DFT results

When O on an interstitial site at the Frank sessile partial dislocation of interstitial type in elemental silicon (Fd-3m, cubic) (Burgers vector 1/3⟨111⟩, line along ⟨110⟩, fault plane (111), core structure: 5/7 ring, with every atom fourfold, one defect per 15.4 Å of line) is calculated with HSE06 on r2SCAN geometries (remark: the same calculation in r2SCAN missed its lab check), the binding energy to the dislocation in charge state 0 (positive = attractive) is 1.40 eV.
When Zn_i at the 30° As-core Shockley partial in gallium(III) arsenide (F-43m, cubic) (Burgers vector 1/6⟨112⟩, line along ⟨110⟩, glide plane (111), core structure: glide set, with its core atoms paired along the line, one defect per 16.0 Å of line) is calculated with r²SCAN (remark: this method missed its lab check in Si), the binding energy to the dislocation (positive = attractive) for a mid-gap Fermi level, charge state 0 at the core and +2 in the bulk is 2.17 eV and the binding energy to the dislocation in charge state 0 (positive = attractive) is 2.31 eV.
We ran RPBE on PBEsol geometries on substitutional W on the Ir site at the 1/2⟨110⟩ edge dislocation in iridium (Fm-3m, cubic) (b = 1/2⟨110⟩, line direction ⟨112⟩, slip plane (111), defect spacing of 9.4 Å along the line) (remark: the same calculation in r2SCAN missed its lab check in other metals) and found that its dislocation binding energy Eb (Eb > 0 means attraction) is 0.38 eV.
When interstitial Cl at the 1/2⟨111⟩ screw dislocation in W (Im-3m) (Burgers vector 1/2⟨111⟩, line along ⟨111⟩, one defect per 8.2 Å of line) is calculated with RPBE on PBEsol geometries (remark: the same calculation in r2SCAN missed its lab check), the dislocation binding energy Eb (Eb > 0 means attraction) is 3.79 eV.
When interstitial Li at the threading edge (a-type) dislocation in GaN (P63mc) (Burgers vector 1/3⟨11-20⟩, line along [0001], glide plane (1-100), core structure: 5/7 ring, one defect per 10.4 Å of line) is calculated with dielectric-dependent r2SCAN hybrid on r2SCAN geometries (remark: the same calculation in r2SCAN missed its lab check in Si), the binding energy to the dislocation in charge state +1 (positive = attractive) is 1.99 eV.
When Ga_Cu at the 60° 1/2⟨110⟩ dislocation in copper (Fm-3m, cubic) (b = 1/2⟨110⟩, line direction ⟨110⟩, slip plane (111), defect spacing of 7.6 Å along the line) is calculated with PBEsol (remark: the same calculation in r2SCAN missed its lab check), the dislocation binding energy Eb (Eb > 0 means attraction) is 0.12 eV.
We ran r2SCAN on PBEsol geometries on Ge on Mo's site at the 1/2⟨111⟩ screw dislocation in Mo (Im-3m) (Burgers vector 1/2⟨111⟩, line along ⟨111⟩, one defect per 8.1 Å of line) (remark: this method missed its lab check in other metals) and found that its dislocation binding energy Eb (Eb > 0 means attraction) is 0.66 eV.
When P on Si's site at the perfect screw dislocation in SiC (F-43m) (Burgers vector 1/2⟨110⟩, line along ⟨110⟩, core structure: glide set, reconstructed with a double period, one defect per 12.3 Å of line) is calculated with HSE06 on r2SCAN geometries (remark: the same calculation in r2SCAN missed its lab check in Si), the binding energy to the dislocation in charge state +1 (positive = attractive) is 0.49 eV.
When Sn dopant on the Ge lattice site at the Shockley partial with 90° between its line and Burgers vector in germanium (Fd-3m, cubic) (Burgers vector 1/6⟨112⟩, line along ⟨110⟩, glide plane (111), core structure: glide set, with the single-period reconstruction, one defect per 16.1 Å of line) is calculated with dielectric-dependent r2SCAN hybrid on r2SCAN geometries (remark: the same calculation in r2SCAN missed its lab check in Si; an electronic state is unsure), the binding energy to the dislocation in charge state 0 (positive = attractive) is 0.36 eV.
When P on Rh's site at the 1/2⟨110⟩ 60° dislocation in Rh (Fm-3m) (Burgers vector 1/2⟨110⟩, line along ⟨110⟩, glide plane (111), one defect per 8.0 Å of line) is calculated with PBEsol (remark: the same calculation in r2SCAN missed its lab check in other metals), the dislocation binding energy Eb (Eb > 0 means attraction) is 0.96 eV.
We ran RPBE on PBEsol geometries on Hf on Ru's site at the basal ⟨a⟩ edge dislocation in Ru (P63/mmc) (Burgers vector 1/3⟨11-20⟩, line along ⟨1-100⟩, glide plane (0001), one defect per 9.3 Å of line) (remark: the same calculation in r2SCAN missed its lab check in other metals) and found that its dislocation binding energy Eb (Eb > 0 means attraction) is 1.84 eV.